First-principles data

With HSE, we obtain for Hf on Se's site in free-standing monolayer 2H-MoSe2 (remark: such sites, shapes and spins missed their lab check) a net magnetic moment from spin at q = +1 of 1 μB, a distance from Hf to the nearest Mo atom, charge state q = +1 of 2.65 Å, a Bader charge of Hf for the defect in charge state +1 of 1.39 e, a net magnetic moment from spin at q = 0 of 0.0 μB, a distance from Hf to the nearest Mo atom, charge state q = 0 of 2.68 Å and a Bader charge of Hf for the defect in charge state 0 of 1.34 e.
Calculations on the reaction Si2Cl6* → 2 SiCl3* on Si-terminated tetragonal MoSi2(112) precovered with 3.0 (Cp) per nm² (1.65 nm² cell) with harmonic transition-state theory on RPBE//rev-vdW-DF2 (remark: the surface itself rearranges; the layer rearranges into a higher form than its reference, and a lower one may exist; the search may have missed a lower arrangement of the layer; DFT didn't follow the whole path; may be too fast, as any rise to the separated fragments isn't counted; further bonds break past the saddle) yield a log10 of the probability of reaction per impinging gas molecule at 300 °C, provided the layer does not block it of -40.5.
Calculations on Si–O scission in Si(OH)2F-OH by H2PO4⁻(aq) (1 M etchant, 3 more waters treated explicitly, associative channel) with ωB97M-V/SMD//B3LYP-D4 (remark: this method missed its lab check) yield a ΔG(separated reactants → reactant complex) at 25 °C of -1.2 kJ/mol, a Gibbs free energy change at 25 °C from the separated reactants to transition state 1 (Si-O bond-forming step) of 19.9 kJ/mol, a free energy of the adduct intermediate relative to the isolated reactants at 25 °C of 8.2 kJ/mol, a ΔG(TS2, Si–O cleavage + H transfer) vs. separated reactants at 25 °C of 30.5 kJ/mol and a free energy of the product complex with respect to the isolated reactants at 25 °C of -1.4 kJ/mol.
Calculations on an O atom (neighbours Ga at 1.83 Å (which has 5 O), In at 2.04 Å (5 O), In at 2.18 Å (6 O)) in amorphous 2:3:1 indium-gallium-zinc oxide (defect-free, melt-quenched sample 5, broadened by 1 eV, energy scale aligned to the experimental peak of ZnO) with LAK with a full core hole on r2SCAN geometries (remark: such values missed their lab check; a learned potential made the glass) yield an E_onset (O K-edge, σ = 0.25 Mb) of 531.57 eV, a center of gravity of the O K-edge absorption from 528 to 548 eV of 538.78 eV, an energy position of peak 1 of 4 in the O K-edge X-ray absorption near-edge structure of 532.8 eV, an E_peak (O K-edge XAS, 2nd of 4 peaks) of 538.1 eV, an oxygen K-edge NEXAFS peak position (3rd peak out of 4) of 540.5 eV and a 4th peak energy in O K-XANES (of 4 peaks) of 546.2 eV.
With GGA-PBEsol, we obtain for a 2-atom Sb cluster on bare ZrN(100) (unreacted with the surface) (remark: the same calculation in r2SCAN+rVV10 missed its lab check; the program warned about an electronic state) a ΔE(upright or heaped − flat-lying) of 1.36 eV.
With r2SCAN on HSE06 geometries, we obtain for the aluminum–aluminum complex (AlSi–AlSi) in sinoite (disilicon dinitride oxide) (charge -1, spin 1/2, about C1 symmetry, nucleus: O with 2 Si at 1.62 to 1.63 Å, 2.71 Å from the atom with the most spin) a C_Q(¹⁷O) of -4.97 MHz and a net spin within the atom's Voronoi cell of 0.028 electrons.
Calculations on initially bare Ge(100), with buckled dimers (p(2×2)), after adsorbing 9.4 Cl per nm² (1.28 nm² cell) with r2SCAN+rVV10 (remark: a rebuilt layer, which a real surface needn't reach; this method missed its lab check on level shifts) yield a modification-induced vacuum level shift, measured against the potential deep inside the slab of 1.46 eV.
Calculations on the transition state of the gas-phase reaction Ru(C2H5)Cp(CO) + Si(NH2)(OSiH3)3 → RuH(NHSi(OSiH3)3)(C2H5)Cp(CO) (singlet path; second reactant: a molecular model of an amino group on oxide; surface modeled: silicon oxynitride) with ωB97X-D3(BJ) yield a magnitude of the imaginary vibrational frequency of 925 cm^-1 and a Hirshfeld group charge Q of the atoms originating from the first reactant of 0.25 e.
Calculations on the nitrogen–germanium complex (NO–GeZr) in baddeleyite (zirconium dioxide) (charge 0, spin 1/2, on the O site with 3 Zr at a mean 2.09 Å, about C1 symmetry, nucleus: O with 3 Zr at 2.03 to 2.17 Å, 3.01 Å from the atom with the most spin) with DD-PBE0 on HSE06 geometries (remark: this charge is never the stable one) yield a Fermi contact hyperfine coupling a_iso of ¹⁷O of -4.19 MHz, an axial component of the ¹⁷O hyperfine tensor, (A∥ − A_iso)/2 of -3.16 MHz, a C_Q(¹⁷O) of -0.67 MHz and a net spin within the atom's Voronoi cell of 0.019 electrons.
With rev-vdW-DF2, we obtain for the reaction Ti(CH3)Cl3* → Ti(CH2)Cl3* + H* on Al-terminated γ-TiAl(110) precovered with 3.7 CH3CH(CH2)CH3 per nm² (1.37 nm² cell) (remark: this method missed its lab check on clean surfaces' barriers; the layer rearranges into a higher form than its reference, and a lower one may exist; the barrier may be too high, as the path starts above the reactants' lowest state; the surface itself rearranges; may include a further rebuilding of the surface) an energy barrier for the surface reaction from the adsorbed initial state of 0.52 eV.
Calculations on the gas-phase protolysis SiH2I2 + CH3SH → SiH2ISCH3 + HI with transition-state theory with Eckart tunneling on CCSD(T)//ωB97X-D3(BJ) (remark: the same calculation in ωB97M-V missed its lab check on rates; part of the path wasn't followed, so the barrier may be higher; its basis overbinds saddles with such heavy atoms, so the barrier is probably too low) yield a log₁₀ of the second-order rate constant (cm³ molecule⁻¹ s⁻¹) in the infinite-pressure limit at 100 °C of -25.3, a log₁₀ of the second-order rate constant (cm³ molecule⁻¹ s⁻¹) in the infinite-pressure limit at 200 °C of -23.0, a log₁₀ of the second-order rate constant (cm³ molecule⁻¹ s⁻¹) in the infinite-pressure limit at 300 °C of -21.5 and a log₁₀ of the second-order rate constant (cm³ molecule⁻¹ s⁻¹) in the infinite-pressure limit at 400 °C of -20.4.
Calculations on Te diffusion along the Σ11 (113)[1-10] symmetric tilt grain boundary in fcc Rh with RPBE (remark: the same calculation in r2SCAN missed its lab check) yield a migration barrier of the Te_Rh–V_Rh complex in the [1-10] direction of 1.16 eV and a migration barrier of the Te_Rh–V_Rh complex in the [33-2] direction of 1.95 eV.
Calculations on the reaction NH3* → NH2* + H* on Mo(110) precovered with 6.2 I per nm² (1.12 nm² cell) with rev-vdW-DF2 (remark: this method missed its lab check on clean surfaces' barriers; any barrier to entering the layer is left out) yield an apparent activation energy relative to the gas-phase reactant of 0.12 eV.
Calculations on Al substituting for Si at the (101) twin boundary in MnP-type NiSi (0.99 solute atoms per nm²) with r2SCAN + Landauer transport (remark: this method missed its lab check on pure metals' clean boundaries; a lower structure may exist; may not be converged) yield an excess specific resistance relative to the clean boundary of 0.2 fΩ m², a specific resistance (resistance × area) of 1.87 fΩ m², a ⟨R⟩, average electron reflection probability of 53.9 % and a Landauer conductance divided by cross-sectional area of 0.2877 ×10¹⁵ S/m².
With r²SCAN, we obtain for the lithium–indium complex (LiZn–InZn) in zinc(II) selenide (charge 0, Cs symmetry, local vibrational mode: the 2nd highest of 3) a change in harmonic vibrational wavenumber on substituting ⁶Li for ⁷Li in the defect of 30.0 cm^-1.
Calculations on the gas-phase reaction HfCp2Cl2 + Si(NH2)4 → Hf(NH2)Cp2Cl + SiCl(NH2)3 (second reactant: a molecular model of an amino group; surface modeled: silicon nitride) with transition-state theory with Eckart tunneling on PBE0-D3(BJ)//ωB97X-D3(BJ) (remark: not checked against measurements; part of the path wasn't followed, so the barrier may be higher) yield a log₁₀ of the second-order rate constant (cm³ molecule⁻¹ s⁻¹) in the infinite-pressure limit at 100 °C of -27.6, a log₁₀ of the second-order rate constant (cm³ molecule⁻¹ s⁻¹) in the infinite-pressure limit at 200 °C of -25.1, a log₁₀ of the second-order rate constant (cm³ molecule⁻¹ s⁻¹) in the infinite-pressure limit at 300 °C of -23.4 and a log₁₀ of the second-order rate constant (cm³ molecule⁻¹ s⁻¹) in the infinite-pressure limit at 400 °C of -22.2.